First-principles data

compound  symmetry  system  method  remark  result
monoclinic P21/c HfO2 with 6.25% cation-site Tb doping and 1.56% of O sites vacant for charge compensation  -  stress-free, one quasi-random Hf30Tb2O63 cell  DFT (LDA)  not checked against measurements; 4f levels left out  theoretical E_gap (counting any defect levels) 3.8 eV
diffusion of the pair of substitutional Ge and a vacancy on Si sites along the (211) twin boundary in C11b WSi2  -  -  RPBE  not checked against measurements; may be too low, as the bulk's cell is small  defect segregation energy with respect to bulk WSi2 (negative = bound) -1.16 eV
bixbyite yttrium oxide  -  complex formed by a native oxygen interstitial and a hydrogen interstitial defect (O(i)–H(i)), charge +1, C1 symmetry, local vibrational mode: the highest of 4, mainly a stretch of O-H  RPBE at r2SCAN's lattice  the structure may be metastable in r2SCAN; rough, as the stretch pulls hard on its neighbours  harm. freq. 3211 cm^-1
4H-silicon carbide  P63mc  complex formed by a titanium-for-silicon substitution and a magnesium-for-silicon substitution (TiSi–MgSi), 4H polytype, charge -1, spin 1/2, on the quasi-cubic site of Si and the quasi-cubic site of Si, about C1 symmetry, nucleus: Si with 4 C at 1.85 to 1.89 Å, 1.85 Å from the atom with the most spin, mean of 2 alike  DD-PBE0 on HSE06 geometries  the isotropic part lacks core polarization  isotropic ²⁹Si hyperfine parameter A_iso 24.9 MHz; anisotropic HF interaction constant b for ²⁹Si (defined by A∥ = a + 2b) 0.40 MHz
dissociation of adsorbed CH2C(O)CHCHCHCH into adsorbed CH2C(O)CHCHCHC and H on Pt(111)  -  -  r2SCAN+rVV10//rev-vdW-DF2  not checked against measurements  surface reaction energy ΔE, each adsorbate in its own cell -0.12 eV
tantalum nitride (TaN)  P-62m  argon hopping between interstitial positions, on the way Ar takes a site of N and pushes that atom out, in the fastest direction, along [001], under 1 bar of Ar, as if the solution stayed dilute and no compound formed  PBEsol + harmonic transition-state theory on rescaled r2SCAN geometries and vibrations  not checked against measurements; the small cell strains the interstitial, raising its energy; the small cell strains the saddle, raising its energy; one saddle of the network is mostly a move of host atoms, with an assumed prefactor; a lower path may have been missed  log₁₀ of the permeability Φ (atoms m⁻¹ s⁻¹) at 100 °C -198.7; log₁₀ of the permeability Φ (atoms m⁻¹ s⁻¹) at 400 °C -103.2; log₁₀ of the permeability Φ (atoms m⁻¹ s⁻¹) at 800 °C -58.9
reaction [Au(C3H4N2)(H2O)3]³⁺ + C3H4N2 ⇌ [Au(C3H4N2)2(H2O)2]³⁺ + H2O in aqueous solution  -  ligand, in any protonation state: pyrazole  r2SCAN-D4/SMD//B3LYP-D4 with no outer waters  the same calculation in ωB97M-V/SMD missed its lab check; the method's mean absolute error on like measurements is 10.1 log units  log K for binding at 25 °C 14.6
gaseous HfMe  -  name: methylhafnium  G0W0@ωB97X-D3(BJ)//ωB97X-D3(BJ)  not checked against measurements  binding energy of occupied level 1, counted from the highest, with levels of like energy grouped 6.2 eV; binding energy of occupied level 2, counted from the highest, with levels of like energy grouped 6.4 eV; binding energy of occupied level 3, counted from the highest, with levels of like energy grouped 7.1 eV; binding energy of occupied level 4, counted from the highest, with levels of like energy grouped 10.3 eV; binding energy of occupied level 5, counted from the highest, with levels of like energy grouped 13.8 eV; binding energy of occupied level 6, counted from the highest, with levels of like energy grouped 21.6 eV
Si(100)-(2×1):F with F–Si–Si–F dimers  -  C atom (in C2H6N; bonded to 3 H and N; one of 2 alike) of reacted HfCp(NMe2)3 (split into C9H17FHfN2 (with F from the slab, with no bond to the surface) and C2H6N (on Si)), coverage 0.85 per nm²  HSE06 ΔSCF on r2SCAN+rVV10 geometries  its lab check passed, but had no case like this; other products may be lower  C 1s core ionization energy (relative to the vacuum level of the surface with no adsorbate, calibrated using one experimental peak) 291.16 eV
the aqueous oxidation of the Si-Ge bond of SiH(GeH3)2-GeH3 (a cluster model of SiGe) by H2O2 with F⁻  -  3 further explicit waters, etchant at 1 mol/L, its parts already together, multistep oxidation  ωB97M-V/SMD//B3LYP-D4  this method missed its lab check; ωB97M-V's barriers for Ge and SiGe are far above those from measured etch rates  ΔG‡ component at 25 °C from the electronic energy in vacuum -20.4 kJ/mol; continuum solvation component of the Gibbs free energy barrier at 25 °C 88.3 kJ/mol; zero-point energy contribution to the Gibbs free energy of activation at 25 °C -8.3 kJ/mol; ΔH‡_thermal (25 °C, excl. ZPE) 3.1 kJ/mol; entropic contribution (−TΔS‡) to the Gibbs free energy of activation at 25 °C 47.5 kJ/mol
amorphous phase of In-Ga-Zn-O with 1:3:6 cation stoichiometry  -  O atom (bonded to 1 In, 1 Ga and 2 Zn at 1.92 to 2.25 Å), defect-free, quenched sample 6  r2SCAN with semicore states  such values missed their lab check; a learned potential made the glass; the sign means little, as η is near 1  ¹⁷O quadrupole coupling C_Q (eQV_zz/h) -2.39 MHz
cubic diamond (carbon)  -  complex formed by tin on a lattice site and magnesium on a lattice site (SnC–MgC), charge -1, spin 1/2, about C1 symmetry, nucleus: C with 3 C at 1.49 to 1.53 Å and 1 Mg at 2.00 Å, 2.14 Å from the atom with the most spin  PBEsol on HSE06 geometries  -  ¹³C isotropic hyperfine parameter a_iso 135 MHz; ¹³C anisotropic hyperfine parameter b (A∥ = a + 2b) 30.2 MHz; Voronoi spin population of the atom 0.260 electrons
rhombohedral Bi2Te3  R-3m  Y on Bi's site, with the pure elements as reservoirs  hybrid DFT (HSE06)  a hybrid suits this metal reservoir poorly; not checked against measurements  ΔH_f (E_F = E_VBM + E_g/2) -3.46 eV; q minimizing the formation energy E_f(q) at E_F = E_g/2 above the VBM 0.00 e; formation energy (charge 0, Fermi level at VBM) -3.46 eV
TiN  Fm-3m  dissolved Cd, rich limits set by the pure elements or spontaneous vacancies, ignoring other compounds  DFT (r2SCAN)  not checked against measurements  activation energy for interstitial diffusion at equilibrium under Ti-rich conditions, referenced to the most stable site 9.65 eV; activation energy for interstitial diffusion at equilibrium under N-rich conditions, referenced to the most stable site 11.86 eV
amorphous Ga-Zn oxide (Ga:Zn = 2:1)  -  O atom (bonded to 3 Ga at 1.87 to 1.88 Å), defect-free, quenched sample 3  r2SCAN with semicore states  such values missed their lab check; a learned potential made the glass  ¹⁷O quadrupole coupling C_Q (eQV_zz/h) 5.19 MHz
amorphous Ga-Zn oxide (Ga:Zn = 1:2)  -  Zn atom (neighbours O at 1.87, 1.96, 2.05 and 2.07 Å; nearest metal Ga at 2.89 Å; 2.5 Å from the defect) at interstitial H (charge +1; as a hydroxyl; nearest metals Zn at 2.5 Å, Zn at 2.5 Å, Zn at 2.5 Å, Zn at 2.8 Å and Zn at 2.8 Å)  LAK ΔSCF on r2SCAN geometries  not checked against measurements; a learned potential made the glass; without the cell's charged background, about 0.2 eV higher per unit of positive charge  Zn 2p binding energy relative to the average for zinc in the defect-free film 0.58 eV